Calculated properties

## zinc-blende Ge$_{0.5}$Si$_{0.5}$ in F$\bar{4}$3m, Pb replacing Ge (Pb$_{Ge}$), using elemental reference phases for the atomic chemical potentials
rev-vdW-DF2 with HSE06 band edges results
remark: not checked against measurements
formation energy for E$_{F}$ in the middle of the band gap: 1.51 eV
lowest-formation-energy charge state at midgap: 0.00 e

## zinc-blende aluminum arsenide in F$\bar{4}$3m, vanadium replacing Al, using elemental reference phases for the atomic chemical potentials
HSE06 hybrid DFT results
remark: a hybrid suits this metal reservoir poorly; not checked against measurements
formation energy for E$_{F}$ in the middle of the band gap: 0.64 eV
lowest-formation-energy charge state at midgap: 0.00 e
defect formation energy ΔH$_{D}$,q (q = 0, E$_{F}$ = E$_{V}$): 0.64 eV
defect formation energy ΔH$_{D}$,q (q = -1, E$_{F}$ = E$_{V}$): 2.29 eV

## wurtzite cadmium selenide, Cl at an interstitial site (Cl$_{i}$), using elemental reference phases for the atomic chemical potentials
r²SCAN+rVV10 with HSE06 band edges results
remark: a lower state may be missing; not checked against measurements
formation energy for E$_{F}$ in the middle of the band gap: 0.32 eV
lowest-formation-energy charge state at midgap: -1 e

## monoclinic HfO2 in P21/c, Sn on Hf's site, with the pure elements as reservoirs
HSE06 hybrid DFT results
remark: a hybrid suits this metal reservoir poorly; not checked against measurements
formation energy for E$_{F}$ in the middle of the band gap: 6.43 eV
lowest-formation-energy charge state at midgap: 0.00 e
defect formation energy ΔH$_{D}$,q (q = 0, E$_{F}$ = E$_{V}$): 6.43 eV
defect formation energy ΔH$_{D}$,q (q = -2, E$_{F}$ = E$_{V}$): 15.48 eV

## wurtzite AlN in P63mc, As on N's site, with the pure elements as reservoirs
HSE06 hybrid DFT results
remark: not checked against measurements
formation energy for E$_{F}$ in the middle of the band gap: 5.40 eV
lowest-formation-energy charge state at midgap: 0.00 e
defect formation energy ΔH$_{D}$,q (q = +3, E$_{F}$ = E$_{V}$): 3.12 eV
defect formation energy ΔH$_{D}$,q (q = +2, E$_{F}$ = E$_{V}$): 3.61 eV
defect formation energy ΔH$_{D}$,q (q = +1, E$_{F}$ = E$_{V}$): 4.15 eV
defect formation energy ΔH$_{D}$,q (q = 0, E$_{F}$ = E$_{V}$): 5.40 eV

## rutile MgF2 in P42/mnm, interstitial Cl, with the pure elements as reservoirs
rev-vdW-DF2 with HSE06 band edges results
remark: a lower state may be missing; not checked against measurements
formation energy for E$_{F}$ in the middle of the band gap: 3.33 eV
lowest-formation-energy charge state at midgap: -1 e

## sinoite (disilicon dinitride oxide), Cr at an interstitial site (Cr$_{i}$), using elemental reference phases for the atomic chemical potentials
rev-vdW-DF2 with HSE06 band edges results
remark: a lower state may be missing; not checked against measurements
formation energy for E$_{F}$ in the middle of the band gap: 3.12 eV
lowest-formation-energy charge state at midgap: 1 e

## FeSi-type ruthenium monosilicide in P2$_{1}$3, Zn at an interstitial site (Zn$_{i}$), using elemental reference phases for the atomic chemical potentials
rev-vdW-DF2 with HSE06 band edges results
remark: an unsure finite-size correction; a lower state may be missing; not checked against measurements
formation energy for E$_{F}$ in the middle of the band gap: 4.60 eV
lowest-formation-energy charge state at midgap: 1 e

## 3R-indium monoselenide, As at an interstitial site (As$_{i}$), using elemental reference phases for the atomic chemical potentials
rev-vdW-DF2 with HSE06 band edges results
remark: a lower state may be missing; not checked against measurements
formation energy for E$_{F}$ in the middle of the band gap: 1.94 eV
lowest-formation-energy charge state at midgap: 0.00 e

## zincblende indium(III) arsenide in No. 216, Er-for-In substitution, each chemical potential set to the energy per atom of the pure element
HSE06 hybrid DFT results
remark: the guest's 4f shell is frozen; not checked against measurements
formation energy for E$_{F}$ in the middle of the band gap: -1.18 eV
lowest-formation-energy charge state at midgap: 0.00 e
defect formation energy ΔH$_{D}$,q (q = 0, E$_{F}$ = E$_{V}$): -1.18 eV

## rhombohedral molybdenum disulfide, Te replacing S (Te$_{S}$), substitutional 3a site bonded to 3 Mo, mean bond length at the site 2.40 Å, atoms exchanged with the pure elemental phases
HSE06 hybrid DFT results
remark: not checked against measurements
formation energy for E$_{F}$ in the middle of the band gap: 1.13 eV
lowest-formation-energy charge state at midgap: 0.00 e
defect formation energy ΔH$_{D}$,q (q = 0, E$_{F}$ = E$_{V}$): 1.13 eV

## hexagonal boron nitride, C replacing N (C$_{N}$), using elemental reference phases for the atomic chemical potentials
r²SCAN+rVV10 with HSE06 band edges results
remark: not checked against measurements
formation energy for E$_{F}$ in the middle of the band gap: 4.22 eV
lowest-formation-energy charge state at midgap: -1 e

## ZrO2 in Pca21, Ta on Zr's site, with the pure elements as reservoirs
HSE06 hybrid DFT results
remark: a hybrid suits this metal reservoir poorly; not checked against measurements
formation energy for E$_{F}$ in the middle of the band gap: 1.43 eV
lowest-formation-energy charge state at midgap: 1 e
defect formation energy ΔH$_{D}$,q (q = +1, E$_{F}$ = E$_{V}$): -1.33 eV
defect formation energy ΔH$_{D}$,q (q = 0, E$_{F}$ = E$_{V}$): 3.37 eV
defect formation energy ΔH$_{D}$,q (q = -1, E$_{F}$ = E$_{V}$): 8.37 eV

## cubic SrTiO3 in Pm-3m, Ta on Ti's site, with the pure elements as reservoirs
HSE06 hybrid DFT results
remark: a hybrid suits this metal reservoir poorly; not checked against measurements
formation energy for E$_{F}$ in the middle of the band gap: -0.81 eV
lowest-formation-energy charge state at midgap: 1 e
defect formation energy ΔH$_{D}$,q (q = +1, E$_{F}$ = E$_{V}$): -2.47 eV

## HfZrO4 in Cmmm, Zn on Zr's site, with the pure elements as reservoirs
r²SCAN with HSE06 band edges results
remark: not checked against measurements
formation energy for E$_{F}$ in the middle of the band gap: 7.10 eV
lowest-formation-energy charge state at midgap: -2 e

## B-tantalum pentoxide, Y replacing Ta (Y$_{Ta}$), using elemental reference phases for the atomic chemical potentials
HSE06 hybrid DFT results
remark: a hybrid suits this metal reservoir poorly; not checked against measurements
formation energy for E$_{F}$ in the middle of the band gap: 1.21 eV
lowest-formation-energy charge state at midgap: -2 e
defect formation energy ΔH$_{D}$,q (q = 0, E$_{F}$ = E$_{V}$): 3.63 eV
defect formation energy ΔH$_{D}$,q (q = -1, E$_{F}$ = E$_{V}$): 4.79 eV
defect formation energy ΔH$_{D}$,q (q = -2, E$_{F}$ = E$_{V}$): 5.97 eV

## diamond cubic silicon in Fd$\bar{3}$m, F on a lattice site (F$_{Si}$), using elemental reference phases for the atomic chemical potentials
HSE06 hybrid DFT results
remark: not checked against measurements
formation energy for E$_{F}$ in the middle of the band gap: 0.19 eV
lowest-formation-energy charge state at midgap: 0.00 e
defect formation energy ΔH$_{D}$,q (q = +1, E$_{F}$ = E$_{V}$): -0.27 eV
defect formation energy ΔH$_{D}$,q (q = 0, E$_{F}$ = E$_{V}$): 0.19 eV
defect formation energy ΔH$_{D}$,q (q = -1, E$_{F}$ = E$_{V}$): 1.11 eV

## rutile GeO2 in P42/mnm, B on O's site, with the pure elements as reservoirs
r²SCAN with HSE06 band edges results
remark: an unsure finite-size correction; not checked against measurements
formation energy for E$_{F}$ in the middle of the band gap: 3.63 eV
lowest-formation-energy charge state at midgap: 4 e

## 2H-tungsten diselenide in P6$_{3}$/mmc, Te replacing Se (Te$_{Se}$), using elemental reference phases for the atomic chemical potentials
r²SCAN+rVV10 with HSE06 band edges results
remark: not checked against measurements
formation energy for E$_{F}$ in the middle of the band gap: 0.92 eV
lowest-formation-energy charge state at midgap: 0.00 e

## 2H-tungsten disulfide in P6$_{3}$/mmc, Nb replacing W (Nb$_{W}$), using elemental reference phases for the atomic chemical potentials
rev-vdW-DF2 with HSE06 band edges results
remark: not checked against measurements
formation energy for E$_{F}$ in the middle of the band gap: -1.38 eV
lowest-formation-energy charge state at midgap: -1 e

## zinc-blende boron arsenide, Se replacing As (Se$_{As}$), using elemental reference phases for the atomic chemical potentials
r²SCAN with HSE06 band edges results
remark: not checked against measurements
formation energy for E$_{F}$ in the middle of the band gap: 1.38 eV
lowest-formation-energy charge state at midgap: 1 e

## As2Se3 in C2/m, P on As's site, on the 4i site with 3 Se neighbours at a mean 2.47 Å, with the pure elements as reservoirs
r²SCAN+rVV10 with HSE06 band edges results
remark: not checked against measurements
formation energy for E$_{F}$ in the middle of the band gap: 0.33 eV
lowest-formation-energy charge state at midgap: 0.00 e

## α-tin monoxide, N at an interstitial site (N$_{i}$), using elemental reference phases for the atomic chemical potentials
HSE06 hybrid DFT results
remark: an unsure finite-size correction; a lower state may be missing; not checked against measurements
formation energy for E$_{F}$ in the middle of the band gap: 2.10 eV
lowest-formation-energy charge state at midgap: -1 e
defect formation energy ΔH$_{D}$,q (q = -1, E$_{F}$ = E$_{V}$): 2.27 eV

## wurtzite ZnO in P63mc, interstitial C, with the pure elements as reservoirs
rev-vdW-DF2 with HSE06 band edges results
remark: a lower state may be missing; not checked against measurements
formation energy for E$_{F}$ in the middle of the band gap: 3.33 eV
lowest-formation-energy charge state at midgap: 2 e

## zinc-blende gallium phosphide, Ti replacing Ga (Ti$_{Ga}$), using elemental reference phases for the atomic chemical potentials
rev-vdW-DF2 with HSE06 band edges results
remark: not checked against measurements
formation energy for E$_{F}$ in the middle of the band gap: 0.62 eV
lowest-formation-energy charge state at midgap: 0.00 e

## ordered In$_{0.125}$Al$_{0.875}$N in Cm, La replacing Al (La$_{Al}$), ordered alloy, Wyckoff position 2a, coordinated by 4 N at an average distance of 1.91 Å, chemical potentials referenced to the elemental phases
rev-vdW-DF2 with HSE06 band edges results
remark: not converged with the cell's size; not checked against measurements
formation energy for E$_{F}$ in the middle of the band gap: 2.58 eV
lowest-formation-energy charge state at midgap: 0.00 e

## Ta$_{3}$N$_{5}$ (tantalum(V) nitride) in Cmcm, Si replacing Ta (Si$_{Ta}$), 8f Wyckoff site, 6 N neighbours at a mean 2.09 Å, elemental reservoirs
HSE06 hybrid DFT results
remark: a hybrid suits this metal reservoir poorly; not checked against measurements
formation energy for E$_{F}$ in the middle of the band gap: 3.07 eV
lowest-formation-energy charge state at midgap: -1 e
defect formation energy ΔH$_{D}$,q (q = +3, E$_{F}$ = E$_{V}$): -0.32 eV
defect formation energy ΔH$_{D}$,q (q = -1, E$_{F}$ = E$_{V}$): 4.20 eV

## beta-silicon nitride in P6$_{3}$/m, H replacing N (H$_{N}$), at the 2c position, 3 × Si at ⟨d⟩ = 1.73 Å, Δμ = 0 for every species exchanged, relative to its elemental phase
HSE06 hybrid DFT results
remark: not checked against measurements
formation energy for E$_{F}$ in the middle of the band gap: 5.31 eV
lowest-formation-energy charge state at midgap: 0.00 e
defect formation energy ΔH$_{D}$,q (q = +2, E$_{F}$ = E$_{V}$): 1.25 eV
defect formation energy ΔH$_{D}$,q (q = 0, E$_{F}$ = E$_{V}$): 5.31 eV
defect formation energy ΔH$_{D}$,q (q = -2, E$_{F}$ = E$_{V}$): 14.05 eV

## AlSb in F-43m, interstitial As, with the pure elements as reservoirs
r²SCAN+rVV10 with HSE06 band edges results
remark: a lower state may be missing; not checked against measurements
formation energy for E$_{F}$ in the middle of the band gap: 2.57 eV
lowest-formation-energy charge state at midgap: -1 e

## tetragonal barium titanate in P4mm, Co replacing Ti (Co$_{Ti}$), using elemental reference phases for the atomic chemical potentials
r²SCAN with HSE06 band edges results
remark: the perfect host is probably unstable at 0 K; not checked against measurements
formation energy for E$_{F}$ in the middle of the band gap: 7.33 eV
lowest-formation-energy charge state at midgap: -2 e

## zinc-blende ZnSe, Zr replacing Zn (Zr$_{Zn}$), using elemental reference phases for the atomic chemical potentials
rev-vdW-DF2 with HSE06 band edges results
remark: not checked against measurements
formation energy for E$_{F}$ in the middle of the band gap: 0.16 eV
lowest-formation-energy charge state at midgap: 2 e

## ordered Ge$_{0.25}$Si$_{0.75}$ in P$\bar{4}$m2, Sr replacing Ge (Sr$_{Ge}$), atomically ordered alloy, each species in equilibrium with its pure elemental phase
rev-vdW-DF2 with HSE06 band edges results
remark: not converged with the cell's size; not checked against measurements
formation energy for E$_{F}$ in the middle of the band gap: 2.75 eV
lowest-formation-energy charge state at midgap: 0.00 e